Simulation summary

| Crystal | Space group | System | Theory | Remark | Result |
|---|---|---|---|---|---|
| NiCrV4O12 | P1 | - | r2SCAN+U | may be too low, without LO-TO splitting | highest phonon frequency ω_max 996 cm⁻¹ |
| Nd2SiO4Se | Pbcm | - | r2SCAN meta-GGA | - | highest phonon frequency ω_max 986 cm⁻¹; highest zone-center longitudinal optical phonon frequency 978 cm⁻¹; ⟨ωph⟩ 362 cm⁻¹; Debye temperature θD from the average phonon frequency 695 K; largest phonon band gap 244 cm⁻¹; ZPVE 67.4 meV per atom |
| hexagonal antiperovskite Ba3SbN | - | valence-band holes | HSE06+SOC | - | S (300 K, doping 1e+18 cm⁻³) 337 uV/K; S (300 K, doping 1e+19 cm⁻³) 166 uV/K; S (300 K, doping 1e+20 cm⁻³) 68 uV/K; S (300 K, doping 1e+21 cm⁻³) 35 uV/K |
| SrTiIrO6 | P312 | - | r2SCAN meta-GGA | - | average vibrational frequency of the strontium atoms 122 cm⁻¹; average vibrational frequency of the titanium atoms 257 cm⁻¹; average vibrational frequency of the iridium atoms 186 cm⁻¹; average vibrational frequency of the oxygen atoms 435 cm⁻¹ |